DFT results

With hybrid DFT (HSE06), we obtain for C at an interstitial site near the interface between (1-100)-oriented 4H-SiC and its SiO2 overlayer (in amorphous SiO2, 5.7 Å from interface 1, coordinated by 1 O and 1 Si in charge state +2 and by 1 O and 2 Si in charge state -2) (remark: one site in one model; this method missed its lab check) an isotropic C-13 hyperfine coupling of the atom with the most spin (charge state +1) of 262.2 MHz.